Formula & Case & Method & Remark & Result \\
\hline
formation of Mo(N(CH3)2)3(SiH3) and HN(CH3)2 from Mo(N(CH3)2)4 and SiH4 in the gas phase & - & ωB97X-D3(BJ) & - & transition-state entropy relative to the separated reactants at 298 K and 1 bar for the triplet pathway -121.5 J/(mol K); zero-point energy contribution to the activation enthalpy relative to the separated reactants on the triplet pathway 0.3 kJ/mol \\
one Mo adatom on freestanding monolayer h-BN with a single V_B, in-plane lattice expanded by 6% biaxially & - & RPBE on r2SCAN+rVV10 geometries & not checked against measurements; leaving the opening costs more & E_b for penetration through the sheet, from the landing site 0.60 eV \\
the aqueous cleavage of the Si-O bond of Si(OSiH3)(OH)2-OSiH3 (a cluster model of SiO2) by HF & 3 further explicit waters, etchant at 1 mol/L, associative path & DLPNO-CCSD(T)/CBS//B3LYP-D4 plus ωB97M-V/SMD solvation & this method missed its lab check; in ωB97M-V/SMD it lies below a neighboring minimum, so is no barrier from that side & Gibbs free energy of the second transition state (H transfer) relative to the separated reactants at 25 °C 51.9 kJ/mol \\
a-SiO2 (4.1 OH/nm²) & reaction O-H* + MoCl5 → O-MoCl4* + HCl at a full inhibitor layer of ethanol (bound by EtOH + OH* → C2H5O* + H2O; 3.4 per nm²), 1.45 nm² cell, gas at 10 Pa & transition-state theory on r2SCAN+rVV10 & not checked against measurements; one patch of a glass that a learned potential made; the slab has a lower form; with estimated vibrations & log10 of the prefactor of the reaction from the adsorbed state in s⁻¹ at 400 °C 12.2; log10 of the first-order rate constant for reaction of the adsorbed species, in s⁻¹, at 400 °C -0.9 \\
atomic Mo adsorbed on Mo(321) & - & optB88-vdW//rev-vdW-DF2 & the same calculation in rev-vdW-DF2 missed its lab check & formation energy with respect to Mo(s) 0.50 eV \\
solid Ga2(C11H19N2)(OMe)(Me)4 (C11H19N2 has SMILES CC(C)(C)c1cc(C(C)(C)C)[n-]n1) & molecular crystal, space group P21/c, 4 formula units per primitive cell & r2SCAN-D4//rev-vdW-DF2 & the same calculation in rev-vdW-DF2 missed its lab check on differences between like compounds & magnitude of the static lattice energy (vibrations neglected) 118.5 kJ/mol; molar enthalpy of sublimation at T = 298 K, taken as the electronic sublimation energy minus 2RT 113.5 kJ/mol; ΔE_disp (D4 part of the static sublimation energy) 84.7 kJ/mol \\
pristine (111) facet of Ag & ordered monolayer of the phosphonic acid C8H19O3P (R-PO(OH)2 → RPO3H* + ½ H2, R = octyl), 3.47 molecules per nm², 1 per cell & rev-vdW-DF2 & - & count of tail torsion angles in the gauche state 0 per cell; average number of bonds to the surface 3 per molecule; average O–Ag bond length (molecule–surface) 2.40 Å \\
MoO2Cl(ads) → MoO2(ads) + Cl(ads) on Si-terminated Mo5Si3(110) & - & r2SCAN+rVV10//rev-vdW-DF2 & this method puts whole depositions too far uphill & energy change of the surface reaction, each species adsorbed on its own 0.04 eV \\
Ge vacancy near the interface of coherently strained Si0.75Ge0.25 on a Si(001) substrate & 0.7 Å into the Si0.75Ge0.25 from interface 1, at a site bonded to 4 Si & HISS & one site in one model; one charge is only metastable; a nearby site is lower; a lower state of another sort isn't counted; the same calculation in HSE06 missed its lab check & (+2/+1) charge transition level above the VBM of Si0.75Ge0.25 -0.08 eV \\
Au2 cluster on Al(111) & lowest heaped or upright form & r2SCAN+rVV10 & - & shortest Au-Au distance in the cluster 2.52 Å; shortest distance to a surface Al atom 2.48 Å; net Hirshfeld spin moment of the cluster 0.0 μ_B; E_adh, frozen free-cluster reference (positive = bound) 3.50 eV \\
amorphous SiO2 film with Mo(110) top and bottom electrodes and 1.8 × 10¹⁴ cm⁻² of extra oxygen & model's only Si atom bonded to three Mo and two O in the amorphous SiO2 in a stack & PBEsol on r2SCAN geometries & atoms' shifts narrowly missed their lab check; one small model of the interface; the stack has a lower, rebuilt form; the shift's zero is unsure by a few tenths of an eV; the frozen core made Si's shifts 12% too large in test molecules & initial-state Si 2p binding-energy shift (relative to the mean line 3 to 5.5 Å from the metal in the amorphous SiO2) -0.50 eV \\
CH3CH(CH3)C(CH3)CH3(ads) → CH3C(CH3)C(CH3)CH3(ads) + H(ads) on Al-terminated RuAl(100) & - & rev-vdW-DF2 & this method missed its lab check & intrinsic activation energy of the surface step, from the adsorbed reactant 1.01 eV \\
peroxide defect formed by hole self-trapping (charge state +2) in amorphous In-Ga-Zn-O (In:Ga:Zn = 4:2:3) & on atoms within a few Å of an O site at the top of the valence band, originally bonded to Zn at 1.90 Å, In at 2.04 Å, In at 2.17 Å & HSE06 (relaxed in HSE06) & a learned potential made the glass; not checked against measurements, and a related check on crystals missed; one site in one model & U_eff -0.78 eV \\
amorphous mixed oxide of indium, gallium and zinc in the atomic proportions 2:1:1 & In atom (neighbours O at 2.11, 2.15, 2.21, 2.21 and 2.22 Å; nearest metal Ga at 3.13 Å; 2.25 Å from the defect) at an O vacancy (charge +1; the missing O was bonded to 3 In and 1 Zn; nearest metals In at 2.0 Å, Zn at 2.1 Å, In at 2.3 Å, In at 2.3 Å and In at 3.7 Å) & LAK on r2SCAN geometries & not checked against measurements; a learned potential made the glass; it may ionize in a larger cell; the isotropic part lacks core polarization; this form is never the stable one in HSE06 & A_iso(¹¹⁵In) 529 MHz; principal value of A(¹¹⁵In) with the smallest magnitude 508 MHz; principal value of A(¹¹⁵In) with the second-largest magnitude 510 MHz; largest-magnitude principal value of the ¹¹⁵In hyperfine tensor 569 MHz \\
amorphous mixed oxide of indium, gallium and zinc in the atomic proportions 5:1:3 & O atom (neighbours Ga at 1.92 Å (which has 4 O), Zn at 2.16 Å (5 O), In at 2.24 Å (6 O), In at 2.28 Å (6 O); 2.48 Å from the defect) at interstitial H (charge 0; as H on metal; nearest metals Zn at 1.7 Å, In at 2.7 Å, In at 2.9 Å, Zn at 2.9 Å and In at 3.5 Å) & HSE06 on r2SCAN geometries & a learned potential made the glass; the structure isn't a minimum in HSE06; this form is never the stable one in HSE06 & isotropic hyperfine interaction constant of the ¹⁷O nucleus -43.8 MHz; ¹⁷O hyperfine coupling A_xx (smallest-magnitude principal value) -29.9 MHz; ¹⁷O hyperfine coupling A_yy (intermediate-magnitude principal value) -30.1 MHz; ¹⁷O HFC tensor principal value of greatest magnitude -71.2 MHz \\
amorphous Al2O3 & reaction Al-O + HBr → Al-Br + H-O of one molecule with one Al-O bond, at one 1.74 Å bond picked as typical, with the attacked Al bonded to 4 O, and the leaving O to 3 Al at angles of 114° and 116° to the bond, with the molecule beside it, before it reacts & r2SCAN+rVV10 & a learned potential made the glass; other bonds change too & net Bader charge of the aluminum atom under attack 2.48 e; Bader charge on the leaving O atom -1.67 e; net Bader charge on the reacting molecule's Br -0.16 e; atoms-in-molecules (AIM) net charge of the transferred hydrogen 0.16 e \\